DFT results

Crystal	Symmetry	Case	Theory	Solution energy of V on the Si site [eV]	Si-site substitutional solution enthalpy of V at solute saturation [eV]	Misfit volume of substitutional vanadium on the silicon sublattice [Å³]	V–vacancy binding energy for V on the Si site [eV]
Ni2Si3	P63/mmc	dilute V solute	DFT-r2SCAN	0.68	1.87	1.1	0.02